Calculated properties

Q: What does HSE06 ΔSCF on r²SCAN+rVV10 geometries give for an N atom (in a molecule with no bond to the surface; bonded to 2 C and Si; accepting an H bond from O) of intact adsorbed SiMe3(NMe2) on silanol-terminated SiO<sub>2</sub> (α-cristobalite, (101) face) with 4.9 single ≡Si–OH sites per nm² (coverage 0.61 per nm²) (remark: its lab check passed, but had no case like this)?
A: The E<sub>B</sub>(N 1s) (adsorbate-free surface E<sub>vac</sub> = 0, calibrated to one experimental line) is 404.39 eV.

Q: What does ωB97X-D3(BJ) give for the gas-phase addition of HCl to MoOCl<sub>4</sub> to form Mo(OH)Cl<sub>5</sub>?
A: The 298 K reaction entropy at 1 bar is -133.4 J/(mol K) and the ZPE contribution to the enthalpy of reaction is 12.1 kJ/mol.